Simulation summary

rhombohedral ordered InP0.5Sb0.5 (R3m) by PET-MAD-S 1.6 (machine-learned potential) → C44 21.17 GPa